First-principles data

r2SCAN+rVV10 predicts that antifluorite Rh2P(100) on top of hexagonal WS2(0001) has a minimum atom–atom distance between film and substrate of 2.27 angstrom and a dipole-induced potential shift at the interface of 0.37 eV.

r2SCAN meta-GGA gives InP(110) contacted by VPd2 an interface energy of 0.09 J/m2.

HSE06 hybrid DFT gives P63mc ZnO(10-10) on R-3c Al2O3(01-12) (remark: this method missed its lab check) a ΔE_c (ZnO relative to Al2O3) of -4.32 eV.

r2SCAN+rVV10 gives CuPd(110) in contact with SiO2(101) (α-cristobalite structure) an interface spacing of 2.42 angstrom.

HSE06 hybrid DFT gives Al substituting for Ge or Si at the C49-TiSi2(010)/Si0.5Ge0.5(001) interface (incorporated dose: 1.62x10^14 at/cm2) (remark: a nearly equal site gives another shift; an idealized interface; the same calculation in r2SCAN failed its lab check) an electron Schottky barrier height of 0.82 eV and a p-type SBH of 0.11 eV.

r2SCAN+rVV10 predicts that Amm2 BaTiO3(010) on P-62m CaP(10-10) has a work of separation of 1.21 J/m2, a minimum atom–atom distance between film and substrate of 1.67 angstrom and a dipole-induced potential shift at the interface of 1.14 eV.

r2SCAN+rVV10 with HSE06 band edges gives hexagonal CdS(10-10) on tetragonal Y2Ge2O7(100) a ΔE_v (CdS relative to Y2Ge2O7) of 2.20 eV and a ΔE_c (CdS relative to Y2Ge2O7) of -1.44 eV.

r2SCAN+rVV10 predicts that B1 MgO(100) on top of t-ZrO2(001) has a work of separation of 0.56 J/m2, a minimum atom–atom distance between film and substrate of 2.12 angstrom and a dipole-induced potential shift at the interface of -0.71 eV.